First-principles data

When Cu2Co3O4 (Pc) is calculated with r²SCAN+U, the enthalpy of formation is -0.96 eV/atom.
We ran r2SCAN on ordered Sn0.375Ge0.625 (P-1) and found that its enthalpy of formation is 0.04 eV/atom.
We ran r2SCAN on SrZnS2 (Pmn2_1) and found that its enthalpy of formation is -1.66 eV/atom.
We ran r²SCAN+rVV10 on YSbS3 (Pnma) (spin-restricted) and found that its enthalpy of formation is -1.30 eV/atom.